Calculated properties

[r2SCAN] BaGeN2 in Cmce: formation energy = -0.69 eV per atom
[r2SCAN] Bi2Ta3S6 in P63/mcm: formation energy = -1.02 eV per atom